lithium technetium chloride Li<sub>2</sub>TcCl<sub>6</sub> (P-31m)
functional: r²SCAN
Bader charge of Cl: -0.60 e

CdZn2InTe4 (R3m)
functional: r2SCAN+rVV10
volume: 30.2 Å³/atom

Ba<sub>2</sub>NH (barium hydride nitride) (R-3m)
functional: G0W0 with the Bethe-Salpeter equation (from r2SCAN)
energy of the lowest direct exciton by G0W0 and the Bethe-Salpeter equation: 1.91 eV
calculated binding energy of the exciton that the optical gap counts: 0.43 eV

CsSbBr<sub>6</sub> (F-43m)
functional: AFQMC on cohesion (with the RPA's size correction)
cohesive energy by AFQMC: 2.42 eV per atom
share of the cohesive energy that comes from correlation: 50 %

cesium manganese chromium telluride CsMnCrTe<sub>2</sub> (Cccm)
functional: r²SCAN
energy of formation: -0.78 eV/atom

LiBeH3 (P-1), metal: Li
functional: r²SCAN
reduction limit against Li: 0.98 V
capacity for Li of the first step of reduction: 706 mAh/g
oxidation limit against Li: 1.12 V
capacity for Li of the first step of oxidation: 1412 mAh/g

rubidium mercury nickel fluoride Rb<sub>2</sub>HgNiF<sub>6</sub> (Fm-3m)
functional: r²SCAN
largest atomic moment: 1.68 μB
magnetisation: 0.00 T
lead of parallel spins over the best other order: -18 meV per magnetic atom

VClF<sub>2</sub> (Cc)
functional: r2SCAN+U
largest atomic moment: 1.54 μB
magnetisation: 0.38 T
lead of parallel spins over the best other order: 9 meV per magnetic atom

Cs<sub>3</sub>CrO<sub>4</sub>Cl (I4/mcm)
functional: r²SCAN
remark: the crystal is unstable
energy to give off O2: 4.63 eV per molecule

WP (P-6m2)
functional: PBE
net moment: 0.00 μB/atom

TiOF<sub>2</sub> (titanyl fluoride) (P-6m2)
functional: r2SCAN+U
calculated least direct gap: 3.56 eV

Rb<sub>2</sub>MoSCl<sub>4</sub> (C2/m)
functional: r2SCAN+U+rVV10
energy of formation: -1.56 eV/atom

CrFe2Co2B5 (P21/m)
functional: r²SCAN
density: 7.00 g/cm³
energy above competing phases: 12 meV/atom
cohesive energy: 5.62 eV/atom
states at Fermi level: 0.33 per eV per atom

GdYSeS (R3m)
functional: r²SCAN
net moment: 0.00 μB/atom

SrNi<sub>2</sub>(PO<sub>4</sub>)<sub>2</sub>·2H<sub>2</sub>O (C2/m)
functional: r2SCAN+U
spin polarisation of a current along its best direction: 0.0 %
largest altermagnetic splitting: 0.00 eV
mean altermagnetic splitting: 0.000 eV
lead of the best altermagnetic order over the best other: -4.8 meV per magnetic atom

Rb3Ni2F8 (Pmma)
functional: r2SCAN+U
energy of formation: -2.58 eV/atom

LiCoAlF6 (P312)
functional: PBEsol+U+V
d share of the valence-band top by PBEsol+U+V: 39 %
mean U by linear response: 7.22 eV
mean V to the ligands by linear response: 1.13 eV

silver molybdenum telluride AgMo<sub>3</sub>Te<sub>3</sub> (P6<sub>3</sub>/m)
functional: HSE06
calculated band gap: 0.00 eV

cesium vanadium oxide Cs<sub>2</sub>V<sub>4</sub>O<sub>11</sub> (C2/m), ISPIN = 1
functional: r2SCAN+U
volume: 23.8 Å³/atom

BiOI (bismuth(III) oxyiodide) (I4/mmm)
functional: r2SCAN+rVV10
density: 7.17 g/cm³
energy above competing phases: 22 meV/atom
cohesive energy: 3.36 eV/atom
measured: BiOI (P4/nmm): density 7.92 g/cm³

K<sub>4</sub>SeS<sub>2</sub> (R-3m)
functional: r2SCAN+rVV10
volume: 31.1 Å³/atom

Ni<sub>5</sub>V<sub>2</sub>O<sub>8</sub>F<sub>4</sub> (P-1)
functional: HSE06
calculated least direct gap: 4.18 eV

AgAuF<sub>4</sub> (silver tetrafluoroaurate) (I4/mcm)
functional: an optimally tuned hybrid (PBE-based, with a spin-orbit correction)
calculated excess of the least direct gap over the band gap, by the optimally tuned hybrid: 0.00 eV

potassium copper selenide KCu<sub>4</sub>Se<sub>3</sub> (P4/mmm)
functional: r2SCAN+rVV10
net moment: 0.00 μB/atom

cesium bismuth zirconium selenide Cs<sub>2</sub>Bi<sub>2</sub>ZrSe<sub>6</sub> (P-31m)
functional: r2SCAN+rVV10
net moment: 0.00 μB/atom

Lu<sub>4</sub>O<sub>5</sub>S (C2/m)
functional: r²SCAN
net moment: 0.00 μB/atom

Y2Ta7Os3B8 (Pmmm), no spin
functional: PBE
calculated band gap: 0.00 eV

calcium platinum oxide Ca<sub>2</sub>PtO<sub>4</sub> (Pbam)
functional: PBE
density: 6.24 g/cm³
cohesive energy: 5.11 eV/atom

N2S5O7 (P1)
functional: r2SCAN+D4
density: 2.18 g/cm³

barium cerium oxide Ba<sub>2</sub>CeO<sub>4</sub> (Pbam)
functional: r²SCAN
calculated least direct gap: 2.67 eV

KInBr<sub>4</sub> (potassium tetrabromoindate) (Pnna)
functional: r2SCAN+rVV10
net moment: 0.00 μB/atom

intermetallic BaPd (Pm-3m)
functional: PBE
energy of formation: -0.49 eV/atom